Compound & Symmetry & Case & Functional & Remark & Result \\
\hline
YPd3Ga4 & P4/mmm & - & r²SCAN & - & unit-cell parameter a 4.135 Å; cell length c 8.471 Å \\
In5MnRh6 & No. 65 & - & GGA-PBEsol & - & E_form -0.39 eV per atom \\
Ba2O4PbSr & No. 65 & - & GGA-PBEsol & - & Debye temperature derived from elastic moduli 307.2 K \\
Bi2Te3 & - & As on the Te site (As_Te) (site 2 of 3) in a sheet, 1-in-18 replacement & r²SCAN & - & calculated max. energy gap near E_F 1.277 eV; calculated energy of the lowest unoccupied state relative to the highest occupied state 0.000 eV \\
Ni3PtSi4Y2 & No. 115 & neutral Y monovacancy (V_Y), 30-atom cell, μ_i = μ_i(pure element) & r²SCAN+SOC & doubtful: it includes the strain energy of another functional's geometry & E_form 4.79 eV \\
S5Se2TeZn8 & No. 156 & neutral Te-on-Zn antisite defect (Te_Zn) (site 5 of 8), 48-atom cell, μ_i = μ_i(pure element) & GGA-PBEsol & - & E_form 3.48 eV \\
WCoPt2 & Cmcm & - & r²SCAN & - & 589 nm reflectivity 58.70 %; refractive index at a wavelength of 589 nm 4.553; extinction coefficient at 589 nm 3.642; refractive index at a wavelength of 193 nm 1.447; extinction coefficient at 193 nm 2.266 \\
V5Se4 & I4/m & (101) surface, 6.2 Å film & HSE & doubtful: it includes the strain energy of another functional's geometry & γ_surf 1.25 J/m^2 \\
Co5Ga2Mn & No. 139 & (100) facet, thickness t = 6.0 Å & r²SCAN & - & γ_surf 1.90 J/m^2 \\
FeGaIrTi & No. 216 & Pt on the Ir site (Pt_Ir), 1-in-8 replacement & GGA-PBEsol & doubtful: the moment doesn't fit the electron count, so bands are partly filled on this k-mesh & density of states within about 0.4 eV of the Fermi energy 0.482 states/eV per atom; degree of spin polarisation around E_F 9.12 %; cell spin magnetic moment 0.557 μB; maximum local spin moment 0.160 μB \\
MgZn3O4 & Pmc21 & P substituting for O (site 3 of 4), 1 in 16 & DFT-LDA & doubtful & cell spin magnetic moment 0.119 μB; maximum local spin moment 0.067 μB \\
Au8CuGe2 & No. 12 & - & r²SCAN+SOC & - & density of states within about 0.4 eV of the Fermi energy 0.295 states/eV per atom \\
CdS2Zn & No. 119 & Al on the Zn site (Al_Zn), 1-in-8 replacement & GGA-PBEsol & - & energy of substitution 0.53 eV \\
CaSc4Zn5 & No. 123 & (110) facet, thickness t = 7.1 Å & PET-OMAD-S (machine-learned potential) & - & γ_surf 1.13 J/m^2 \\
BiIn2P & No. 122 & (110) facet, thickness t = 6.7 Å & HISS+SOC & doubtful: it includes the strain energy of another functional's geometry & γ_surf 0.52 J/m^2 \\
MoZnInF6 & P312 & - & HSE12s & - & calculated VBM–CBM gap 4.02 eV \\